DFT results

Task: estimate the TM result for BaB2GeO6 in R-3 (+0.75% uniaxial strain along [0001]).
Answer: computed minimum direct energy gap 4.750 eV